Computed values

optB88-vdW//rev-vdW-DF2 predicts that TaF₅(ads) → TaF₄(ads) + F(ads) on Si-terminated TaSi₂(101̄2) at an F precoverage of 15.7 nm⁻² (A = 1.53 nm²) (remark: the same calculation in rev-vdW-DF2 missed its lab check on clean surfaces' barriers; the layer has a lower arrangement that the search missed; the surface itself rearranges; counts from the reactant's rearranged layer; the search may have missed a lower arrangement of the layer; may include a further rebuilding of the surface; any barrier to entering the layer is left out) has an energy of the activated complex relative to the reactant in the gas phase of -0.30 eV. r2SCAN+rVV10 predicts that wurtzite GaN with Be on 4.17% of the cation sites and Zr on 4.17% of the cation sites (stress-free, one quasi-random Ga44Be2Zr2N48 cell, single domain) (remark: not checked against measurements) has an elastic stiffness coefficient c11 (Voigt notation) of 348 GPa, an elastic stiffness coefficient c12 (Voigt notation) of 135 GPa, an elastic stiffness coefficient c13 (Voigt notation) of 104 GPa, an elastic stiffness coefficient c33 (Voigt notation) of 377 GPa and an elastic stiffness coefficient c44 (Voigt notation) of 92 GPa. B3LYP-D4/C-PCM predicts that the transition state in the aqueous cleavage of the Al-O bond of [Al(OH)3-OSi(OH)3]⁻ (a cluster model of a silicate of Al) by water (3 further explicit waters, in pure water, hydrolysis; at this point: Al-O breaks) has a d(Al–O) for the bond to the leaving group of 2.275 angstrom and a magnitude of the imaginary wavenumber of 96 cm^-1. r2SCAN+rVV10 gives a gain peak (mostly the C-C stretch of CH bonded to two C and Ru; the 2nd highest in wavenumber of 3 such) in the infrared difference spectrum (after less before, reacting groups only, field normal to the surface, 20 cm-1 line width) of the step RuCp2 → C10H9Ru* + H* (RuCp2 dissociates at a C-H bond of a ring) on Ru(0001) (clean) (simulation cell of 1.0 nm²) (remark: not checked against measurements; the product may have lower forms) an infrared intensity per cell of a single line as high as the gain peak of 3.9 km/mol. DFT-PBEsol predicts that a defect pair of a Mg-on-B substitution and a N-on-B antisite in hexagonal boron nitride (q = 0, C1, experimental lattice constants) has a shortest N–N bond length at the defect of 1.318 angstrom. HSE06 ΔSCF on r2SCAN geometries predicts that the O atom (of those within 4 Å) whose 1s level changes most at an O vacancy (charge 0) in non-crystalline In–Ga–Zn oxide with [In]:[Ga]:[Zn] = 1:2:1 (remark: not checked against measurements; a learned potential made the glass; some sites include a lasting rearrangement of the glass) has an avg. ΔBE(O 1s) (32 sites, vs. mean O BE of the defect-free film) of -0.14 eV, an Eb(O 1s, lowest of 32 sites) − Eb(O 1s, defect-free film mean) of -1.20 eV, a maximum ΔEB(O 1s) over 32 sites, referenced to the mean for O in the defect-free film of 0.67 eV, an intersite spread in the chemical shift of the O 1s photoelectron binding energy (1σ, 32 sites) of 0.50 eV, an average O 1s binding energy of the 7 sites bonded to 2 Ga and 1 Zn minus the average for O in the defect-free film of 0.13 eV and an average O 1s binding energy of the 3 sites bonded to 2 In and 1 Ga minus the average for O in the defect-free film of -0.39 eV. rev-vdW-DF2 predicts that a 4-atom Ta cluster on monolayer MoTe2 (lowest form found, unreacted with the surface) (remark: the same calculation in r2SCAN+rVV10 missed its lab check) has an E_f/atom, referenced to the bulk metal of 3.22 eV, an Eb = (E_slab + n E_atom − E_cluster/slab)/n of 5.03 eV and a ΔE of fission into supported clusters of size 2 and 2 of 5.38 eV. RPBE//rev-vdW-DF2 gives the reaction Ti(CH3CH(CH3)O)4* → Ti(CH3CH(CH3)O)3(CH3C(CH3)O)* + H* on Si-terminated C54-TiSi2(111) precovered with 7.7 Cl per nm² (A = 1.82 nm²) (remark: the surface itself rearranges; the layer rearranges into a higher form than its reference, and a lower one may exist; may include a further rebuilding of the surface; any barrier to entering the layer is left out) an energy of the activated complex relative to the reactant in the gas phase of 3.36 eV. harmonic transition-state theory on rev-vdW-DF2 predicts that the reaction SiH₂I₂* → SiHI₂* + H* on Si-terminated tetragonal MoSi₂(112) precovered with 1.8 C₆H₆ per nm² (A = 1.65 nm²) (remark: this method missed its lab check on clean surfaces' barriers) has a log10 of the rate constant of the forward reaction in s⁻¹ at 200 °C of 9.4, a log10 of the rate constant of the forward reaction in s⁻¹ at 300 °C of 9.9, a log10 of the rate constant of the forward reaction in s⁻¹ at 400 °C of 10.2 and a log₁₀ of the reaction probability per gas-surface collision at 300 °C, without blocking by the layer of -1.1. PBEsol on r2SCAN geometries predicts that Li on Ru's site in Ru2Al3 (I4/mmm) (rich limits set by the pure elements or spontaneous vacancies, ignoring other compounds) (remark: not checked against measurements) has a solution energy of Li under Ru-rich conditions, relative to bulk Li of 1.38 eV and a solution energy of Li under Al-rich conditions, relative to bulk Li of -0.29 eV. RPBE on r2SCAN geometries gives a Cr-on-Ti substitution in TiAlN₂ (I4₁/amd) (chemically ordered alloy) (remark: not checked against measurements) a Cr impurity formation energy, referenced to bulk Cr and bulk Ti of 2.08 eV. r2SCAN on HSE06 geometries gives a defect pair of substitutional S and substitutional Sn in silicon-I (charge +1, spin 1/2, about C3v symmetry, nucleus: Si with 4 Si at 2.35 to 2.36 Å, 3.86 Å from the atom with the most spin, mean of 3 alike) (remark: probably depends on the cell's size) a N↑ − N↓ in the atom's Voronoi cell of 0.007 electrons.